Simulation summary

hydroxylated α-cristobalite SiO2(101) (single silanols, 4.9 OH/nm²), band of the Si-O stretch of O bonded to Si and Sn (mixed with the Sn-O stretch of O bonded to Si and Sn; one mode per cell) at the reacting site before the step Sn-O-H* + HfCl4 → Sn-O-HfCl3* + HCl (earlier: SnCl4 binds at O-H and loses Cl as HCl, then H2O replaces the grafted group's Cl with OH, releasing HCl (three times)), slab model with a cell area of 1.6 nm² by r2SCAN+rVV10 (remark: such values missed their lab check in r2SCAN+rVV10) -> harmonic wavenumber 1054 cm-1, harmonic wavenumber with D in place of H 1049 cm-1